DFT results

PBEsol gives the (100) surface plane of V4Cr5 (space group No. 139) (8.6 Å film) a surface energy of 3.79 J/m2.
HSE06 gives the (101) surface plane of Hf2Ti4In2C (space group No. 139) (14.7 Å film) (remark: doubtful: it includes the strain energy of another functional's geometry) a surface energy of 1.72 J/m2.
r2SCAN predicts that the (010) surface plane of Li2TeS3 (space group No. 14) (5.7 Å film) (remark: doubtful: it includes the strain energy of another functional's geometry) has a surface energy of 0.49 J/m2.
HSE06 predicts that the (100) surface of Li4OBr2 (space group I4/mmm) (9.7 Å film) has a surface energy of 0.37 J/m2.
r2SCAN predicts that the (100) surface plane of CaAu4Cd2 (space group No. 139) (10.6 Å film) has a surface energy of 1.05 J/m2.
PBEsol gives the (100) surface of MgZr2In (space group I4/mmm) (8.7 Å film) a surface energy of 1.50 J/m2.
MACE-MPA-0 (machine-learned potential) gives the (11-20) surface plane of AgCu3Ni2Sn2 (space group No. 166) (8.6 Å film) a surface energy of 0.85 J/m2.
r2SCAN predicts that the (110) surface plane of VCrFeSi (space group No. 216) (8.0 Å film) (remark: doubtful) has a surface energy of 2.20 J/m2.
LDA gives the (101) surface of BaNiGe (space group P4/nmm) (11.3 Å film) (remark: doubtful: it includes the strain energy of another functional's geometry) a surface energy of 0.85 J/m2.
MACE-MPA-0 (machine-learned potential) predicts that the (10-10) surface plane of CsInBr3 (space group No. 148) (9.4 Å film) has a surface energy of 0.12 J/m2.
MACE-MPA-0 (machine-learned potential) predicts that the (100) surface plane of Sc2ZrIn (space group No. 139) (8.8 Å film) has a surface energy of 1.26 J/m2.
LDA gives the (110) surface plane of LaYPdCu (space group No. 216) (10.0 Å film) (remark: doubtful: it includes the strain energy of another functional's geometry) a surface energy of 0.96 J/m2.
HSE06 predicts that the (110) surface plane of RhO2 (space group No. 205) (5.1 Å film) (remark: doubtful: it includes the strain energy of another functional's geometry) has a surface energy of 1.67 J/m2.
SOGGA predicts that the (001) surface plane of Zr2In (space group No. 12) (20.7 Å film) (remark: doubtful: it includes the strain energy of another functional's geometry) has a surface energy of 1.70 J/m2.
LDA predicts that the (101) surface plane of YNi2Cu4 (space group No. 139) (7.6 Å film) (remark: doubtful: it includes the strain energy of another functional's geometry) has a surface energy of 2.06 J/m2.
HSE06 predicts that the (100) surface of RbK2PtO4 (space group I-4m2) (9.5 Å film) (remark: doubtful: it includes the strain energy of another functional's geometry) has a surface energy of 0.46 J/m2.
MACE-MPA-0 (machine-learned potential) gives the (010) surface plane of CuHg2InSe4 (space group No. 8) (6.3 Å film) a surface energy of 0.20 J/m2.
PBEsol predicts that the (11-20) surface plane of Hf2CSn (space group No. 160) (8.2 Å film) has a surface energy of 2.26 J/m2.
PBEsol predicts that the (010) surface plane of Ba2IrPdIn4 (space group No. 38) (6.8 Å film) has a surface energy of 0.88 J/m2.
r2SCAN predicts that the (11-20) surface plane of BaAgSi (space group No. 194) (8.7 Å film) has a surface energy of 0.80 J/m2.
r2SCAN gives the (101) surface plane of CaTaGe (space group No. 129) (10.8 Å film) a surface energy of 1.73 J/m2.
PET-OMat-S (machine-learned potential) predicts that the (110) surface plane of MgSc3Fe2 (space group No. 123) (4.4 Å film) has a surface energy of 1.08 J/m2.
PET-OMat-S (machine-learned potential) gives the (100) surface plane of GdPt2Ge2 (space group No. 129) (4.3 Å film) a surface energy of 0.95 J/m2.
HSE06 gives the (110) surface of Pb4GeTe5 (space group I4) (21.3 Å film) a surface energy of 0.21 J/m2.